## B at the (10-11)[1-210] symmetric tilt grain boundary in hcp Ru, substituting for Ru 1.9 Å from the boundary plane, one solute atom per 0.66 nm²
DFT-r2SCAN results
remark: this method missed its lab check
segregation energy relative to an interstitial site in bulk Ru (negative = favorable segregation): 0.70 eV